(100) cleavage with Zn replacing Cu atoms at the fracture plane in copper in Fm-3m, No. 225 (Zn areal density 3.92 nm⁻², i.e. 1 per 4 in-plane primitive cells, uncharged cell, interlayer spacing 1.79 Å at the cut) was studied in PBEsol on rescaled r2SCAN geometries (remark: not checked against measurements), where its energy per unit cross-sectional area to cleave into two relaxed surfaces equals 3.46 J/m².
Cleavage on the (11-20) plane of Y in P63/mmc (cut between atomic planes 1.84 Å apart) was studied in r2SCAN+rVV10 on r2SCAN geometries (remark: not checked against measurements), where its work of cleavage into two relaxed (1×1) surfaces equals 2.40 J/m², its rigid decohesion energy (sum over both surfaces, no relaxation) equals 2.47 J/m² and its critical stress σc for rigid cleavage, estimated at the r²SCAN peak-stress opening equals 9.69 GPa.